Simulation summary

| crystal | space group | system | functional | remark | result |
|---|---|---|---|---|---|
| YIn2GaN4 | Cm | (010) surface, 3.6 Å film | HSE06@PBE | - | calculated E$_{g}$ (direct) 2.499 eV |
| marcasite-type RuAs$_{2}$ | Pnnm | Si on the As site (Si$_{\mathrm{As}}$), 1 of 16 replaced | GGA-PBEsol | - | substitution energy E$_{sub}$ 0.67 eV |
| TiRu$_{2}$NbO$_{8}$ | Cmmm | neutral H interstitial defect (H$_{\mathrm{i}}$), 24-atom cell, chemical potentials of the pure elements | MACE-MPA-0 (machine-learned potential) | - | E$_{f}$ -0.70 eV |
| rock-salt GaN | Fm-3m | (001) surface, 10.7 Å film | r2SCAN+D3(BJ) | doubtful: it includes the strain energy of another functional's geometry | γ$_{surf}$ 1.55 J m⁻² |
| Ni$_{20}$B$_{6}$Sn$_{3}$ | Fm-3m | neutral Ni vacancy (V$_{\mathrm{Ni}}$) (14-fold site), 29-atom simulation cell | GGA-PBEsol | doubtful | total spin magnetic moment of the cell 0.001 μB |
| Li$_{2}$GaPTe | P4/mmm | (110)-oriented surface, thickness t = 7.6 Å | PET-OMAD-S (machine-learned potential) | - | γ$_{surf}$ 0.36 J m⁻² |
| ordered In$_{0.625}$Al$_{0.25}$Ga$_{0.125}$Te | C2 | - | PET-OMat-S (machine-learned potential) | doubtful: the cell and its end members may not have kept one structure | energy relative to the composition-weighted average of In$_{5}$Ga$_{3}$Te$_{8}$ and In$_{5}$Al$_{3}$Te$_{8}$ in their C2 forms -37.44 meV per atom |
| monoclinic GaTe | C2/m | nanosheet, 2-layer slab | PBE+D3 | - | electron affinity 3.64 eV |
| Ca$_{2}$Si$_{2}$AsP$_{2}$Br$_{3}$ | Cm | - | PET-OMat-S (machine-learned potential) | doubtful: the cell and its end members may not have kept one structure | energy relative to the composition-weighted average of Ca$_{2}$Si$_{2}$As$_{3}$Br$_{3}$ and Ca$_{2}$Si$_{2}$P$_{3}$Br$_{3}$ in their Cm forms 0.882 meV per atom |
| akimotoite (MgSiO3) | R-3 | (0001) surface, 9.1 Å film | GGA-PBEsol | - | electron affinity 1.02 eV |
| MnFeNi$_{2}$ | P4/mmm | (110)-oriented surface, thickness t = 5.6 Å | GGA-PBE | - | γ$_{surf}$ 1.98 J m⁻² |
| Fe$_{2}$CoCu | Pmmm | (110)-oriented surface, thickness t = 6.0 Å | SevenNet-0 (machine-learned potential) | - | γ$_{surf}$ 1.68 J m⁻² |
| ordered GaSb$_{0.75}$As$_{0.25}$ | P-43m | - | PET-MAD-S 1.6 (machine-learned potential) | - | average volume per atom 27.3 Å^3/atom |
| CsCl-type RuSi | Pm-3m | (110) surface, 6.1 Å film | LDA | - | D(E) averaged from about 0.2 eV below to about 0.2 eV above E$_{F}$ 0.532 states/eV per atom |
| NbMoSe$_{2}$S$_{2}$ | P-6m2 | Bi on the S site (Bi$_{\mathrm{S}}$), 25% Bi substitution | r2SCAN+D3(BJ)-ATM | - | D(E) averaged from about 0.4 eV below to about 0.4 eV above E$_{F}$ 0.515 states/eV per atom |
| PbCdSeTe | R3m | (11-20) surface, 4.3 Å film | rev-vdW-DF2 | - | electron affinity 3.50 eV |
| rock-salt CaSe | Fm-3m | (110) surface, 6.2 Å film | GGA-PBEsol | - | γ$_{surf}$ 0.94 J m⁻² |
| YAlGa$_{2}$N$_{4}$ | R-3m | - | GGA-PBEsol | - | calculated density 6.244 g cm⁻³; mean distance to the closest neighbouring atom 2.149 angstrom; average distance between Al and its 6 nearest neighbours 2.116 angstrom |
| rocksalt PbSe | Fm-3m | (001)-oriented surface, thickness t = 15.4 Å | r²SCAN | - | ionization energy 4.58 eV |
| LaAu | - | (110) thin film, thickness ~10 Å, Sc replacing the outermost La atoms | GGA-PBEsol | - | D(E) averaged from about 0.2 eV below to about 0.2 eV above E$_{F}$ 0.927 states/eV per atom |
| β-Si$_{3}$N$_{4}$ | - | S on the N site (S$_{\mathrm{N}}$) (site 1 of 2), 1 of 24 replaced | GGA-PBE | doubtful: it includes the strain energy of another functional's geometry | substitution energy E$_{sub}$ 5.57 eV |
| Hf$_{3}$Nb$_{2}$C$_{5}$ | C2/m | neutral Nb vacancy (V$_{\mathrm{Nb}}$), 30-atom simulation cell | GGA-PBEsol | doubtful: it relaxed to a cell whose proportions differ from the given one's by over 8% | D(E) averaged from about 0.4 eV below to about 0.4 eV above E$_{F}$ 0.311 states/eV per atom |
| ordered In$_{0.5}$Al$_{0.5}$Sb | R3m | (11-20)-oriented surface, thickness t = 6.8 Å | PBE0@PBE | - | calculated E$_{g}$ (direct) 1.515 eV |
| Ca$_{4}$CdO$_{5}$ | Immm | - | GGA-PBEsol | doubtful | orientationally averaged effective hole mass (harmonic average) 1.458 mₑ |